r2SCAN meta-GGA run on hexagonal Al3 Nb3 Pd2 in P6̄2m finished: cell length a = 7.379 angstrom, unit-cell edge length c = 2.861 angstrom, mass density = 7.046 g cm⁻³, avg. NN distance rNN = 2.761 angstrom, average bond length from Nb to its 12 closest atoms = 2.856 angstrom
r2SCAN meta-GGA run on orthorhombic Co2 Cu2 Pt1(110) in Immm, d_slab = 4.2 Å finished: avg. NN distance rNN = 2.456 angstrom, separation of the film's two opposite outermost atomic planes = 2.209 angstrom, shortest interatomic distance = 2.347 angstrom